Calculated properties

Q: What does DFT-PBEsol give for hexagonal Ni6Ge2P [P-62m, No. 189] (+1% biaxial strain in the (0001) plane)?
A: The volume is 11.4 Å³ per atom.

Q: What does DFT-PBE give for monoclinic CdZnMg4O6 [Pm, No. 6] (+1% biaxial strain in the (001) plane, other dimensions held) (remark: doubtful)?
A: The hole mass (harmonic mean over directions) is 1.628 m_e.

Task: estimate the PBE+D3(BJ) result for Li2Ga2Se3Te [P3m1].
Answer: density of states within about 0.2 eV of the Fermi level 0.358 states/eV per atom

Q: What does PBE+D3(BJ) give for SnPtS4 [P-3m1]?
A: The bulk modulus is 46 GPa.